Computed values

Within DFT-r2SCAN, Li2Ta2SeS3 (P3m1) (+1.5% uniaxial strain along [1-100], other dimensions held) is found to have a ΔE vs. the undeformed cell of 2.305 meV atom⁻¹ and a σ_uniaxial (tensile > 0) of 2.979 GPa.
Ti2PtAl3 (R-3m, #166) was studied in vdW-DF-cx, where its volume equals 15.5 A^3/atom.
Within vdW-DF-cx, ReO3-type CaHfF6 is found to have a volume of 19.4 A^3/atom.
Within DFT-HSE06, Ru2CuPtO8 (Immm, #71) ((100)-plane biaxial strain: -1.5%) is found to have a volume of 10.0 A^3/atom.
wurtzite ZnS (P63mc) (at 6 GPa) was studied in PET-OMat-S (machine-learned potential), where its isotropic average of the lattice thermal conductivity tensor at 300 K equals 40.09 W/mK, its lattice contribution to the thermal conductivity normal to the c axis at 300 K equals 39.36 W/mK, its c-axis lattice thermal conductivity at 300 K equals 41.54 W/mK and its average lattice thermal conductivity of the isotopically pure crystal at 300 K equals 46.48 W/mK. In experiments on ZnS (phase not stated) at ambient pressure, the thermal conductivity is 0.27 W/(cm K), or 27 W/(m K) (300 K, pulse method) and the thermal conductivity is 27 W/(m K) (polycrystal, CVD, multispectral grade). In experiments on ZnS (wurtzite, P63mc) at ambient pressure, the thermal conductivity is 27 W/(m K) (in the basal plane).
Within WC, BeZn2Te3 (Imm2, #44) is found to have a calculated energy gap of 1.75 eV.
HgZn5S5Se (P3m1, #156) was studied in DFT-r2SCAN (remark: without LO-TO splitting), where its highest-frequency Γ mode without LO–TO splitting equals 338 cm^-1.
Co2NiSi3P6 (C2) (+2.4% biaxial strain in the (010) plane) was studied in DFT-r2SCAN, where its volume equals 16.8 A^3/atom.
Within DFT-HSE06, Sr2Ag2NiO2Se2 (I4/mmm) is found to have a magnetization M of 0.00 μB/atom.
K2TlVSe4 (I-42m, #121) was studied in PET-OMat-S+D3(BJ) (machine-learned potential), where its volume equals 29.3 A^3/atom.
Mg2Zn2Se3Te (Cm, #8) was studied in DFT-r2SCAN, where its electron effective mass equals 0.46 m₀.
InGa4Sb5 (I-4m2, #119) was studied in HISS, where its electron effective mass equals 0.05 m₀.
Ge2SSe (I4_1/amd, #141) was studied in WC, where its min. optical phonon freq. at Γ (imag. as negative) equals -95.73 cm^-1.
Within r2SCAN+SOC, W2Ge3 (I4/mmm, #139) is found to have a mean density of states in a window of roughly ±0.2 eV centred on EF of 0.455 states/eV per atom.
Within DFT (LDA), AlGaTe2 (Cm, #8) is found to have a hole effective mass (harmonic mean over directions) of 0.529 m₀.
Within DFT-PBEsol, Ba2Cu (P-3m1, #164) (remark: without LO-TO splitting) is found to have a highest-frequency Γ mode without LO–TO splitting of 113 cm^-1.
Sc2Ge (P-3m1, #164) was studied in revTPSS, where its mean density of states in a window of roughly ±0.2 eV centred on EF equals 1.200 states/eV per atom and its average vF equals 2.029 10⁵ m/s.
Within GFN1-xTB (tight binding), Ga4AlP4As (Imm2, #44) ((010)-plane biaxial strain: +1.6%) is found to have a ΔE vs. the undeformed cell of 4.805 meV atom⁻¹ and an average of the two in-plane principal stresses (tension taken as positive) of 2.104 GPa.
Within RPA@PBEsol, CsCl-type CoSi (Pm-3m) (remark: doubtful: it includes the strain energy of another functional's geometry) is found to have a formation energy from the elements of -0.23 eV per atom. When CoSi (FeSi type, P213) is measured, the formation enthalpy is -24 kcal/mol, or -0.52 eV/atom.
Sc4PSb3 (Cmmm, #65) was studied in DFT-PBEsol, where its mean density of states in a window of roughly ±0.2 eV centred on EF equals 0.200 states/eV per atom.
ZrAgGa2 (P4/mmm, #123) ((001)-plane biaxial strain: -1.5%) was studied in DFT-HSE06, where its volume equals 17.3 A^3/atom.
Within DFT-r2SCAN, Rb2Hg2TeSe (C2/m, #12) is found to have an average high-frequency dielectric constant of 4.425 and a static refractive index n(0) averaged over directions of 2.103.
Within HSE06+D3, Bi2OS2 (P4/nmm, #129) (+4.5% [001]/[100] shear strain) is found to have a min. optical phonon freq. at Γ (imag. as negative) of 24.39 cm^-1.
Within MACE-MPA-0 (machine-learned potential), HfNbCr4 (F-43m, #216) ((110)-plane biaxial strain: -1.5%) is found to have a volume of 14.3 A^3/atom.